Calculated properties

Hf3Ge2 (space group P4/mbm) was studied in PET-OMATPES (a learned potential that was trained on r2SCAN), at its own relaxed structure and not DFT's, where its formation energy from the elements equals -0.8 eV/atom.